## Tl₃HgZn₂F₉ (P-3m1, #164)
r2SCAN results
n-type DOS effective mass: 4.6 m_e
effective density of states at the conduction band edge at 300 K: 2.5e+20 cm⁻³
energy difference between the first and second conduction bands: 1.32 eV
effective mass of holes: 1.8 m_e
valence band DOS mass: 11 m_e
effective density of states for holes at T = 300 K: 8.8e+20 cm⁻³

## Ba₂YCu₂CoO₇ (Pmmm, #47)
r2SCAN+U results
minimum Co–O interatomic distance: 1.80 Å
minimum Cu–O interatomic distance: 1.94 Å
minimum Y–O interatomic distance: 2.39 Å
minimum Ba–O interatomic distance: 2.76 Å